BEEF-vdW predicts that CuRbC2 (P42/mmc) has a formation energy of 0.1 eV per atom.
HSE06+D3(BJ) predicts that AsSb (Fm-3m) (remark: doubtful: it includes the strain energy of another functional's geometry) has a formation energy of 0.1 eV per atom.
PET-OMat-S (machine-learned potential) predicts that AlCo5Ti4 (P4/mmm) has a formation energy of -0.5 eV per atom.
PET-OMat-S (machine-learned potential) gives Fe2CuAlC (P4/mmm) a formation energy of 0.0 eV per atom.